First-principles data

crystal, symmetry, method, remark, result, experiment
monoclinic K2CuPdCl6 (potassium copper palladium chloride), #11, r2SCAN+rVV10, -, largest atomic moment 0.58 μB; magnetisation 0.00 T; lead of parallel spins over the best other order -6.7 meV per magnetic atom, -
CsAgF3, I4/mcm, r2SCAN+rVV10, -, largest atomic moment 0.42 μB; magnetisation 0.00 T; lead of parallel spins over the best other order -14 meV per magnetic atom, -
triclinic CoMn2OsO6 (cobalt manganese osmium oxide), #1, r2SCAN+U, -, largest atomic moment 3.96 μB; magnetisation 0.11 T; lead of parallel spins over the best other order -11 meV per magnetic atom, -
rhombohedral GdGaF6 (gadolinium gallium fluoride), #148, DFT (r2SCAN), the magnetic order is undecided, largest atomic moment 6.85 μB; magnetisation 0.67 T; lead of parallel spins over the best other order 0.0 meV per magnetic atom, -
triclinic KNiRuF6 (potassium nickel ruthenium fluoride), #1, DFT (r2SCAN), -, largest atomic moment 1.70 μB; magnetisation 0.08 T; lead of parallel spins over the best other order -5 meV per magnetic atom, -
tetragonal Na6AgCl8 (sodium silver chloride), #139, DFT (r2SCAN), -, largest atomic moment 0.40 μB; magnetisation 0.00 T; lead of parallel spins over the best other order -1.4 meV per magnetic atom, -
tetragonal Ba3Mn2Ni4As6 (barium manganese nickel arsenide), #139, DFT (r2SCAN), -, largest atomic moment 3.91 μB; magnetisation 0.00 T; size of the spin polarisation at Fermi level 0.0 %; lead of parallel spins over the best other order -446 meV per magnetic atom, -
orthorhombic Cs2VF6 (cesium vanadium fluoride), #63, DFT (r2SCAN), -, largest atomic moment 0.76 μB; magnetisation 0.07 T; lead of parallel spins over the best other order 0.0 meV per magnetic atom, -
Th3PaAl4, Pm, DFT (r2SCAN), the magnetic order is undecided, largest atomic moment 0.50 μB; magnetisation 0.00 T; size of the spin polarisation at Fermi level 0.0 %; lead of parallel spins over the best other order -2.3 meV per magnetic atom, -
NaMnP, P4/nmm, hybrid DFT (HSE06), -, largest atomic moment 4.13 μB; magnetisation 0.00 T, "ordered moment = 3.65 μB (PbFCl type, for Mn, extrapolated to 0 K)"
rhombohedral RuTcI6 (ruthenium technetium iodide), #146, r2SCAN+rVV10, -, largest atomic moment 2.12 μB; magnetisation 0.00 T; lead of parallel spins over the best other order -9 meV per magnetic atom, -
K3Pd2F12, P-4m2, DFT (r2SCAN), -, largest atomic moment 0.20 μB; magnetisation 0.04 T; size of the spin polarisation at Fermi level 98 %; lead of parallel spins over the best other order 4 meV per magnetic atom, -